Simulation summary

DFT (r2SCAN) predicts that trigonal scandium indium aluminum nitride ScInAlN3 [P3m1] (-1% (0001) biaxial strain) has a strain normal to the (0001) plane of 0.417 %.

hybrid DFT (HSE06) gives trigonal Al2As6BGa3 [P3m1] (+1.6% (0001) biaxial strain) a strain normal to the (0001) plane of -0.676 %.